DFT results

Compound	System	Functional	Remark	Work function [eV]
CuTe	P substituting for Te in a sheet, 12.5% P	LDA	doubtful	4.51